Si, Re interstitial defect, charge -1, spin 1, about Td symmetry, nucleus: Si with 4 Si at 2.35 to 2.36 Å, 5.94 Å from the atom with the most spin, mean of 12 alike
functional: PBEsol on HSE06 geometries
remark: sensitive to the k-mesh; the isotropic part lacks core polarization
isotropic hyperfine interaction with the ²⁹Si nucleus: -7.17 MHz
²⁹Si anisotropic hyperfine parameter b (with A∥ = a + 2b): -0.35 MHz